Simulation summary

Q: What does HSE06 give for a C atom (bonded to 3 Si at 1.77 to 1.78 Å; 2.1 Å from the defect's centre; 5.7 Å into the 4H-SiC from the interface at the C face (000-1) of 4H-SiC) (the higher in binding energy of 2 such) at a Si vacancy (charge -3; spin moment 1 μB; 6.4 Å into the 4H-SiC from the interface at the C face (000-1) of 4H-SiC) in a stack of SiO2 on the polar faces of 4H-SiC (remark: one small model of the interface)?
A: The ground-state C partial charge from intrinsic atomic orbitals is -1.18 e.